First-principles data

ωB97X-D3(BJ) run on gaseous Se(NMe2), name: (dimethylamido)selenium finished: Se–N distance = 1.776 Å